DFT results

| Compound | Space group | Theory | Result |
|---|---|---|---|
| Cs$_{2}$Co(SO$_{4}$)$_{2}$·6H$_{2}$O Tutton's salt | - | r2SCAN+U | 5p-projected electron count per Cs site in the occupied bands 6.0; occupied Cs 5p band center relative to the valence band maximum -6.35 eV; 3d-projected electron count per Co site in the occupied bands 7.2; occupied Co 3d band center relative to the valence band maximum -1.95 eV; 1s-projected electron count per H site in the occupied bands 0.4; occupied H 1s band center relative to the valence band maximum -7.57 eV |
| orthorhombic Pd5 Zn6 | Immm, orthorhombic | r2SCAN | 4d-projected electron count per Pd site in the occupied bands 9.6; DOS-weighted average of E − E$_{F}$ over occupied Pd 4d states -3.40 eV; 3d-projected electron count per Zn site in the occupied bands 10; DOS-weighted average of E − E$_{F}$ over occupied Zn 3d states -7.46 eV |
| orthorhombic Mg1 Ru1 Sn2 | Cmcm, orthorhombic | r2SCAN | 4d-projected electron count per Ru site in the occupied bands 7.7; DOS-weighted average of E − E$_{F}$ over occupied Ru 4d states -2.24 eV; 5s-projected electron count per Sn site in the occupied bands 1.4; DOS-weighted average of E − E$_{F}$ over occupied Sn 5s states -7.80 eV; 5p-projected electron count per Sn site in the occupied bands 2.9; DOS-weighted average of E − E$_{F}$ over occupied Sn 5p states -3.56 eV |
| monoclinic Ge1 O4 W1 | C2/c, monoclinic | r2SCAN+U | 4s-projected electron count per Ge site in the occupied bands 1.8; occupied Ge 4s band center relative to the valence band maximum -5.45 eV; 4p-projected electron count per Ge site in the occupied bands 0.9; occupied Ge 4p band center relative to the valence band maximum -5.19 eV; 5d-projected electron count per W site in the occupied bands 3.0; occupied W 5d band center relative to the valence band maximum -5.45 eV |
| orthorhombic Ge1 La2 Zn3 | Fmmm, orthorhombic | r2SCAN | 5d-projected electron count per La site in the occupied bands 2.5; DOS-weighted average of E − E$_{F}$ over occupied La 5d states -1.92 eV; 4f-projected electron count per La site in the occupied bands 0.2; DOS-weighted average of E − E$_{F}$ over occupied La 4f states -1.43 eV; 3d-projected electron count per Zn site in the occupied bands 9.9; DOS-weighted average of E − E$_{F}$ over occupied Zn 3d states -7.38 eV |
| monoclinic O13 P3 V3 Zn1 | P2$_{1}$, monoclinic | r2SCAN+U | 2p-projected electron count per O site in the occupied bands 5.0; occupied O 2p band center relative to the valence band maximum -5.01 eV |
| triclinic C$_{8}$H$_{10}$Br$_{2}$CdN$_{6}$O$_{2}$ | P-1, triclinic | r2SCAN+rVV10 | 4d-projected electron count per Cd site in the occupied bands 10; occupied Cd 4d band center relative to the valence band maximum -6.88 eV; 2p-projected electron count per C site in the occupied bands 2.4; occupied C 2p band center relative to the valence band maximum -5.76 eV; 2p-projected electron count per O site in the occupied bands 4.7; occupied O 2p band center relative to the valence band maximum -3.04 eV |
| triclinic Cl1 O4 Ru1 Sr1 | P-1, triclinic | r2SCAN | 4d-projected electron count per Ru site in the occupied bands 5.2; occupied Ru 4d band center relative to the valence band maximum -6.78 eV; 3p-projected electron count per Cl site in the occupied bands 5.7; occupied Cl 3p band center relative to the valence band maximum -1.69 eV; 2p-projected electron count per O site in the occupied bands 4.7; occupied O 2p band center relative to the valence band maximum -4.12 eV |
| IO2F | P212121 | r2SCAN+rVV10 | 5p-projected electron count per I site in the occupied bands 2.1; occupied I 5p band center relative to the valence band maximum -5.18 eV; 2p-projected electron count per O site in the occupied bands 4.8; occupied O 2p band center relative to the valence band maximum -2.11 eV; 2p-projected electron count per F site in the occupied bands 5.5; occupied F 2p band center relative to the valence band maximum -3.46 eV |
| C12H10Cl2HgN4O2 | P2/c | r2SCAN+rVV10 | 2p-projected electron count per N site in the occupied bands 3.5; occupied N 2p band center relative to the valence band maximum -4.93 eV; 1s-projected electron count per H site in the occupied bands 0.6; occupied H 1s band center relative to the valence band maximum -6.22 eV; 3p-projected electron count per Cl site in the occupied bands 5.6; occupied Cl 3p band center relative to the valence band maximum -1.39 eV |
| trigonal C2 Nb1 Sc3 Sn2 | P3m1, trigonal | r2SCAN | 5p-projected electron count per Sn site in the occupied bands 2.8; DOS-weighted average of E − E$_{F}$ over occupied Sn 5p states -2.87 eV; 2p-projected electron count per C site in the occupied bands 3.4; DOS-weighted average of E − E$_{F}$ over occupied C 2p states -2.87 eV |
| LaY2Ag | P4mm | r2SCAN | 4d-projected electron count per Ag site in the occupied bands 9.7; DOS-weighted average of E − E$_{F}$ over occupied Ag 4d states -5.10 eV |
| cubic Ca12 Cu6 Ga1 | Im-3, cubic | r2SCAN | 3d-projected electron count per Cu site in the occupied bands 9.9; DOS-weighted average of E − E$_{F}$ over occupied Cu 3d states -3.04 eV; 4s-projected electron count per Ga site in the occupied bands 1.7; DOS-weighted average of E − E$_{F}$ over occupied Ga 4s states -5.41 eV; 4p-projected electron count per Ga site in the occupied bands 3.7; DOS-weighted average of E − E$_{F}$ over occupied Ga 4p states -0.93 eV |
| orthorhombic Ag5 Mg1 Y6 | Immm, orthorhombic | r2SCAN | 4d-projected electron count per Y site in the occupied bands 2.2; DOS-weighted average of E − E$_{F}$ over occupied Y 4d states -1.76 eV; 4d-projected electron count per Ag site in the occupied bands 9.7; DOS-weighted average of E − E$_{F}$ over occupied Ag 4d states -5.21 eV |
| FeCrN2 | I-42d | r2SCAN | 3d-projected electron count per Fe site in the occupied bands 6.1; DOS-weighted average of E − E$_{F}$ over occupied Fe 3d states -4.00 eV; 3d-projected electron count per Cr site in the occupied bands 4.4; DOS-weighted average of E − E$_{F}$ over occupied Cr 3d states -3.30 eV; 2p-projected electron count per N site in the occupied bands 4.3; DOS-weighted average of E − E$_{F}$ over occupied N 2p states -4.90 eV |
| monoclinic Li3 Na1 Se6 U2 | C2/m, monoclinic | r2SCAN | 6d-projected electron count per U site in the occupied bands 2.4; 5f-projected electron count per U site in the occupied bands 2.9; DOS-weighted average of E − E$_{F}$ over occupied U 5f states -1.10 eV; 4p-projected electron count per Se site in the occupied bands 4.7; DOS-weighted average of E − E$_{F}$ over occupied Se 4p states -2.72 eV |
| monoclinic Ba1 O8 P2 Pd1 | C2/m, monoclinic | r2SCAN | 2p-projected electron count per O site in the occupied bands 5.0; occupied O 2p band center relative to the valence band maximum -3.28 eV |
| C₁₂H₁₆I₃KMnO₁₅ | P1, triclinic | r2SCAN+U+rVV10 | 3p-projected electron count per K site in the occupied bands 6.0; occupied K 3p band center relative to the valence band maximum -12.48 eV; 3d-projected electron count per Mn site in the occupied bands 5.2; occupied Mn 3d band center relative to the valence band maximum -2.28 eV; 1s-projected electron count per H site in the occupied bands 0.5; occupied H 1s band center relative to the valence band maximum -6.94 eV |
| orthorhombic Ba2 In1 S5 Sc1 | Cmc2$_{1}$, orthorhombic | r2SCAN+rVV10 | 3p-projected electron count per S site in the occupied bands 5.0; occupied S 3p band center relative to the valence band maximum -1.60 eV |
| orthorhombic Co1 Hf1 Si1 | Pnma, orthorhombic | r2SCAN | 5d-projected electron count per Hf site in the occupied bands 3.2; DOS-weighted average of E − E$_{F}$ over occupied Hf 5d states -2.77 eV; 3d-projected electron count per Co site in the occupied bands 7.9; DOS-weighted average of E − E$_{F}$ over occupied Co 3d states -2.11 eV; 3p-projected electron count per Si site in the occupied bands 3.1; DOS-weighted average of E − E$_{F}$ over occupied Si 3p states -3.67 eV |
| NaAlSe2 | C2/c | r2SCAN | 3p-projected electron count per Al site in the occupied bands 1.7; 4p-projected electron count per Se site in the occupied bands 4.8; occupied Se 4p band center relative to the valence band maximum -1.88 eV |
| orthorhombic F7 K2 Ta1 | Pnma, orthorhombic | r2SCAN | 3p-projected electron count per K site in the occupied bands 6.0; occupied K 3p band center relative to the valence band maximum -9.10 eV; 5d-projected electron count per Ta site in the occupied bands 2.0; occupied Ta 5d band center relative to the valence band maximum -3.32 eV; 2p-projected electron count per F site in the occupied bands 5.6; occupied F 2p band center relative to the valence band maximum -1.63 eV |
| orthorhombic Cl7 In1 Sn2 Tl2 | Imm2, orthorhombic | r2SCAN+rVV10 | 6s-projected electron count per Tl site in the occupied bands 1.9; occupied Tl 6s band center relative to the valence band maximum -4.09 eV; 6p-projected electron count per Tl site in the occupied bands 0.8; 5s-projected electron count per In site in the occupied bands 2.0; occupied In 5s band center relative to the valence band maximum -2.48 eV; 5p-projected electron count per In site in the occupied bands 0.6 |
| orthorhombic Ga5 Ge1 Rh6 | Cmmm, orthorhombic | r2SCAN | 4d-projected electron count per Rh site in the occupied bands 8.4; DOS-weighted average of E − E$_{F}$ over occupied Rh 4d states -3.12 eV; 4s-projected electron count per Ga site in the occupied bands 1.0; DOS-weighted average of E − E$_{F}$ over occupied Ga 4s states -8.09 eV; 4p-projected electron count per Ga site in the occupied bands 2.0; DOS-weighted average of E − E$_{F}$ over occupied Ga 4p states -4.86 eV |
| Ca2NiTe4O10Cl2 | P-1 | r2SCAN+U | 3d-projected electron count per Ni site in the occupied bands 8.2; occupied Ni 3d band center relative to the valence band maximum -2.55 eV; 5s-projected electron count per Te site in the occupied bands 1.4; occupied Te 5s band center relative to the valence band maximum -8.36 eV; 5p-projected electron count per Te site in the occupied bands 1.9; occupied Te 5p band center relative to the valence band maximum -4.35 eV |
| tetragonal Mn1 Mo1 O6 Sn1 | P4$_{2}$nm, tetragonal | r2SCAN+U | 3d-projected electron count per Mn site in the occupied bands 4.9; occupied Mn 3d band center relative to the valence band maximum -3.78 eV; 5s-projected electron count per Sn site in the occupied bands 0.6; occupied Sn 5s band center relative to the valence band maximum -7.47 eV; 5p-projected electron count per Sn site in the occupied bands 0.8; occupied Sn 5p band center relative to the valence band maximum -5.22 eV |
| Sr3Cu3Zn8 | Immm | r2SCAN | 3d-projected electron count per Cu site in the occupied bands 9.8; DOS-weighted average of E − E$_{F}$ over occupied Cu 3d states -3.04 eV; 3d-projected electron count per Zn site in the occupied bands 10; DOS-weighted average of E − E$_{F}$ over occupied Zn 3d states -7.42 eV |
| triclinic Cu1 H10 O16 P4 | P-1, triclinic | r2SCAN+U+rVV10 | 2p-projected electron count per O site in the occupied bands 5.0; occupied O 2p band center relative to the valence band maximum -3.20 eV |
| cubic Ga1 Ge1 Rh1 Ru1 | F-43m, cubic | r2SCAN | 4d-projected electron count per Ru site in the occupied bands 7.6; DOS-weighted average of E − E$_{F}$ over occupied Ru 4d states -2.92 eV; 4d-projected electron count per Rh site in the occupied bands 8.4; DOS-weighted average of E − E$_{F}$ over occupied Rh 4d states -3.53 eV; 4s-projected electron count per Ga site in the occupied bands 1.0; DOS-weighted average of E − E$_{F}$ over occupied Ga 4s states -8.10 eV |
| cubic Cu4 La1 Pt1 | F-43m, cubic | r2SCAN | 5d-projected electron count per La site in the occupied bands 2.8; DOS-weighted average of E − E$_{F}$ over occupied La 5d states -3.05 eV; 4f-projected electron count per La site in the occupied bands 0.2; DOS-weighted average of E − E$_{F}$ over occupied La 4f states -2.58 eV; 5d-projected electron count per Pt site in the occupied bands 9.1; DOS-weighted average of E − E$_{F}$ over occupied Pt 5d states -2.79 eV |
| orthorhombic Bi1 H1 K4 | Cmcm, orthorhombic | r2SCAN+rVV10 | 3p-projected electron count per K site in the occupied bands 6.0; occupied K 3p band center relative to the valence band maximum -15.01 eV; 6s-projected electron count per Bi site in the occupied bands 1.8; occupied Bi 6s band center relative to the valence band maximum -9.06 eV; 6p-projected electron count per Bi site in the occupied bands 4.7; occupied Bi 6p band center relative to the valence band maximum -0.48 eV |
| monoclinic Fe1 Ge1 Ni2 | P2$_{1}$/m, monoclinic | r2SCAN | 3d-projected electron count per Ni site in the occupied bands 8.9; DOS-weighted average of E − E$_{F}$ over occupied Ni 3d states -2.15 eV; 3d-projected electron count per Fe site in the occupied bands 6.7; DOS-weighted average of E − E$_{F}$ over occupied Fe 3d states -3.06 eV; 4s-projected electron count per Ge site in the occupied bands 1.5; DOS-weighted average of E − E$_{F}$ over occupied Ge 4s states -10.12 eV |